Calculated properties

Rb2Mg2Br3I3 in P-6m2
functional: r²SCAN
computed electronic band gap: 4.10 eV

O$_7$Si$_2$Y$_2$, (110)-oriented film, about 11 Å thick
functional: HSE06@PBE
computed electronic band gap: 5.85 eV